- ZrMg2GeO6 in R3: MACE-MPA-0 (machine-learned potential) formation energy -2.70 eV atom⁻¹
- AlYN2 in P3m1: SCAN (remark: doubtful: it includes the strain energy of another functional's geometry) formation energy -1.43 eV atom⁻¹
- Ti6TaZrSi8 in Pmm2: MACE-MPA-0 (machine-learned potential) formation energy -0.50 eV atom⁻¹
- Sn2ZrSr3O9 in Pmm2: MACE-MPA-0 (machine-learned potential) formation energy -2.68 eV atom⁻¹
- BiHgRb2F6 in Fm-3m: revTPSS (remark: doubtful: it includes the strain energy of another functional's geometry) formation energy -2.17 eV atom⁻¹
- AgKCsSbCl6 in F-43m: optB88-vdW (remark: doubtful: it includes the strain energy of another functional's geometry) formation energy -1.59 eV atom⁻¹
- In4BP5 in Cm: LAK (remark: doubtful: it includes the strain energy of another functional's geometry) formation energy -0.26 eV atom⁻¹
- InBSF4 in F-43m: DFT-PBEsol formation energy -1.86 eV atom⁻¹
- WZrC2 in Pmm2: revTPSS formation energy -0.13 eV atom⁻¹
- SnMoSe2S2 in P-6m2: DFT-r2SCAN (remark: doubtful: it includes the strain energy of another functional's geometry) formation energy -0.33 eV atom⁻¹
- Ge3C5 in P-43m: DFT-PBEsol formation energy 0.67 eV atom⁻¹
- BiInF4 in Cmmm: DFT-PBEsol formation energy -2.04 eV atom⁻¹
- TiWO5 in Pmc21: DFT-PBEsol formation energy -2.47 eV atom⁻¹
- Zr3O in R-3c: DFT-PBE formation energy -1.40 eV atom⁻¹
- YLu2AlN4 in R3m: DFT-r2SCAN formation energy -1.74 eV atom⁻¹
- AlInO3 in R-3c: PW91 (remark: doubtful: it includes the strain energy of another functional's geometry) formation energy -2.21 eV atom⁻¹